{"compound": "Ti2InN", "space_group": "P63/mmc", "method": "DFT-r2SCAN", "bulk modulus [GPa]": 151}
{"compound": "Y14N9S5", "space_group": "R-3m", "method": "DFT-r2SCAN", "bulk modulus [GPa]": 135}
{"compound": "Nb2NiSe6", "space_group": "P-3m1", "method": "r2SCAN+rVV10", "bulk modulus [GPa]": 46}
{"compound": "TaOI3", "space_group": "P21/m", "method": "r2SCAN+rVV10", "bulk modulus [GPa]": 24}
{"compound": "Li16Hf8WMo7O48", "space_group": "P1", "method": "r2SCAN+U", "bulk modulus [GPa]": 116}
{"compound": "CuTa2O6", "space_group": "Pbcn", "method": "r2SCAN+U", "bulk modulus [GPa]": 153}
{"compound": "Ba2AuP", "space_group": "Cmcm", "method": "r2SCAN+rVV10", "bulk modulus [GPa]": 33}
{"compound": "ZnGa2SiSb4", "space_group": "I-42m", "method": "r2SCAN+rVV10", "bulk modulus [GPa]": 58}
{"compound": "Ge4CO6", "space_group": "F-43m", "method": "DFT-r2SCAN", "bulk modulus [GPa]": 78}
{"compound": "KNa4Ca4V4O16F", "space_group": "I-4", "method": "DFT-r2SCAN", "bulk modulus [GPa]": 62}
{"compound": "Lu3Cu6ScIn2O12", "space_group": "C2/m", "method": "r2SCAN+U", "bulk modulus [GPa]": 137}
{"compound": "Ga2PSe", "space_group": "P-3m1", "method": "r2SCAN+rVV10", "bulk modulus [GPa]": 44}
{"compound": "CaCoRh2O5", "space_group": "Cmcm", "method": "r2SCAN+U", "bulk modulus [GPa]": 180}
{"compound": "ZrIn2", "space_group": "I41/amd", "method": "r2SCAN+rVV10", "bulk modulus [GPa]": 95}
{"compound": "Hf5N4", "space_group": "P-3m1", "method": "r2SCAN+D4", "bulk modulus [GPa]": 247}
{"compound": "Sn4Sb", "space_group": "P-3m1", "method": "DFT-r2SCAN", "bulk modulus [GPa]": 38}